## bare (10$\bar{1}$0) face of beta-Si$_3$N$_4$, surface Si atom (bonded to H and 3 N; 0.5 Å above the adsorbate-free surface's top heavy atom) beside reacted SiH4 (split into SiH3 (on N) and H (on Si)), coverage 0.76 × 10¹⁴ cm⁻²
r²SCAN ΔSCF on r²SCAN+rVV10 geometries results
remark: its lab check passed, but had no case like this; other products may be lower
BE(Si 2p3/2) relative to E$_{vac}$ of the surface prior to adsorption (single-line experimental calibration): 107.35 eV
Si 2p3/2 BE shift from the substrate signal: -0.04 eV
initial-state component of the Si 2p3/2 binding energy shift with respect to the substrate line: -0.29 eV
final-state (screening) contribution to the Si 2p3/2 binding energy shift from the substrate line: 0.25 eV

## 4H-SiC slab with a bare (11$\bar{2}$0) face, surface Si atom (bonded to 3 C, and to Cl of the adsorbate; 0.1 Å below the adsorbate-free surface's top heavy atom) beside intact adsorbed SiMe3Cl, coverage 0.93 × 10¹⁴ cm⁻²
PBEsol ΔSCF on r²SCAN+rVV10 geometries results
remark: its lab check passed, but had no case like this; at best metastable, as a reacted form is lower
BE(Si 2p3/2) relative to E$_{vac}$ of the surface prior to adsorption (single-line experimental calibration): 105.86 eV
Si 2p3/2 BE shift from the substrate signal: 0.30 eV

## AlN(10$\bar{1}$0) (clean surface), Si atom (in Cl3Si; bonded to 3 Cl, and to N of the surface) of the adsorbed product of the step Si2Cl6 → SiCl3* + SiCl3* (SiCl3 = trichlorosilyl), coverage 1.08 × 10¹⁴ cm⁻²
r²SCAN ΔSCF on r²SCAN+rVV10 geometries results
remark: its lab check passed, but had no case like this; the product may have lower forms
BE(Si 2p3/2) relative to E$_{vac}$ of the surface prior to adsorption (single-line experimental calibration): 108.35 eV

## Si(100)-(2×1) with two Cl atoms per dimer, one at each end, Si atom (in Cl2Si; bonded to 2 Cl, and to Cl and Si of the surface) of reacted SiCl2 (turned into Cl3Si (with Cl from the slab, on Si)), coverage 0.85 × 10¹⁴ cm⁻²
HSE06 ΔSCF on r²SCAN+rVV10 geometries results
remark: its lab check passed, but had no case like this; other products may be lower
BE(Si 2p3/2) relative to E$_{vac}$ of the surface prior to adsorption (single-line experimental calibration): 107.82 eV
Si 2p3/2 BE shift from the substrate signal: 2.75 eV

## (2×2)-O_hcp/Ru(0001) at θ_O = 0.25, Si atom (bonded to 2 H and 2 N) of intact adsorbed SiH2(NHtBu)2, coverage 0.57 × 10¹⁴ cm⁻²
r²SCAN ΔSCF on r²SCAN+rVV10 geometries results
remark: its lab check passed, but had no case like this; at best metastable, as a reacted form is lower
binding energy of the Si 2p3/2 photoemission line (zero at the Fermi level, calibrated using one measured line): 100.76 eV

## bare Si0.5Ge0.5(100), with buckled dimers (p(2×2)), surface Si atom (bonded to Si and 2 Ge, and to Cl of the adsorbate; 0.7 Å below the adsorbate-free surface's top heavy atom) beside intact adsorbed MoO2Cl2, coverage 0.82 per nm²
r²SCAN ΔSCF on r²SCAN+rVV10 geometries results
remark: its lab check passed, but had no case like this; one random arrangement of the alloy; at best metastable, as a reacted form is lower
BE(Si 2p3/2) relative to E$_{vac}$ of the surface prior to adsorption (single-line experimental calibration): 104.90 eV
Si 2p3/2 BE shift from the substrate signal: 0.69 eV
initial-state component of the Si 2p3/2 binding energy shift with respect to the substrate line: 0.66 eV
final-state (screening) contribution to the Si 2p3/2 binding energy shift from the substrate line: 0.03 eV

## bare W(110) surface, Si atom (bonded to H, and to 3 W of the surface) of intact adsorbed SiH4, coverage 0.88 × 10¹⁴ cm⁻²
RPBE ΔSCF on r²SCAN+rVV10 geometries results
remark: its lab check passed, but had no case like this; partly dissociated, with a bond stretched by over 18%; at best metastable, as a reacted form is lower
binding energy of the Si 2p3/2 photoemission line (zero at the Fermi level, calibrated using one measured line): 100.21 eV

## bare θ-TaN(0001), ending in Ta, Si atom (in C4H12NSi; bonded to N and 2 C, and to 2 Ta of the surface) of reacted SiMe3(NMe2) (split into C4H12NSi (on Ta), CH2 (on Ta) and H (on Ta)), coverage 1.12 × 10¹⁴ cm⁻²
r²SCAN ΔSCF on r²SCAN+rVV10 geometries results
remark: its lab check passed, but had no case like this; the surface is metastable, as it has a lower form; other products may be lower
binding energy of the Si 2p3/2 photoemission line (zero at the Fermi level, calibrated using one measured line): 100.12 eV

## α-Al$_2$O$_3$ with a hydroxylated (0001) facet carrying terminal OH at 5.1 nm⁻² and bridged OH at 5.1 nm⁻², Si atom (in SiH3; bonded to 3 H, and to O of the surface) of the adsorbed product of the step O-H* + SiH3(NiPr2) → O-SiH3* + HNiPr2, coverage 0.73 × 10¹⁴ cm⁻²
r²SCAN ΔSCF on r²SCAN+rVV10 geometries results
remark: its lab check passed, but had no case like this; the product may have lower forms
BE(Si 2p3/2) relative to E$_{vac}$ of the surface prior to adsorption (single-line experimental calibration): 106.56 eV

## SiO$_2$ (amorphous, dried, strained and exposed Si, free OH: 1.4/nm²), surface Si atom (bonded to 4 O, and to Mo of the adsorbate; 1.4 Å below the adsorbate-free surface's top heavy atom) beside intact adsorbed Mo(C6H6)2, coverage 0.69 × 10¹⁴ cm⁻²
r²SCAN ΔSCF on r²SCAN+rVV10 geometries results
remark: its lab check passed, but had no case like this; one small patch, and a learned potential made the glass; the surface is metastable, as it has a lower form
BE(Si 2p3/2) relative to E$_{vac}$ of the surface prior to adsorption (single-line experimental calibration): 108.14 eV
Si 2p3/2 BE shift from the substrate signal: -0.67 eV
initial-state component of the Si 2p3/2 binding energy shift with respect to the substrate line: 0.53 eV
final-state (screening) contribution to the Si 2p3/2 binding energy shift from the substrate line: -1.20 eV

## amorphous HfO$_2$ surface with F at an areal density of 6.7 atoms/nm², Si atom (bonded to 4 Cl) of intact adsorbed SiCl4, coverage 0.84 × 10¹⁴ cm⁻²
r²SCAN ΔSCF on r²SCAN+rVV10 geometries results
remark: its lab check passed, but had no case like this; one small patch, and a learned potential made the glass; the surface is metastable, as it has a lower form; at best metastable, as a reacted form is lower
BE(Si 2p3/2) relative to E$_{vac}$ of the surface prior to adsorption (single-line experimental calibration): 110.06 eV

## bare TiN(100), Si atom (bonded to 2 Cl, and to N and Ti of the surface) of intact adsorbed SiCl2, coverage 0.86 per nm²
r²SCAN ΔSCF on r²SCAN+rVV10 geometries results
remark: its lab check passed, but had no case like this
binding energy of the Si 2p3/2 photoemission line (zero at the Fermi level, calibrated using one measured line): 101.18 eV